DFT results

the reaction SiCl3* → SiCl2* + Cl* on Si-terminated hexagonal MoSi2(10-11) by rev-vdW-DF2 (remark: the saddle is mainly another motion than the bond's breaking) → Cl-Si distance in the transition state (breaking bond) 2.10 Å, magnitude of the transition state's imaginary frequency (rigid slab) 49 cm-1, net Bader charge on the adsorbate in the transition state -0.27 e, zero-point correction to the forward barrier -0.01 eV